We ran r²SCAN on Ca_Ni in Al3 Ni2 (P-3m1, no. 164) (chemical potentials bounded by the elemental phases or spontaneous vacancy formation, competing compounds not considered) (remark: not checked against measurements) and found that its dissolution energy of Ca from bulk Ca (Ni-rich) is 4.82 eV and its dissolution energy of Ca from bulk Ca (Al-rich) is 3.22 eV.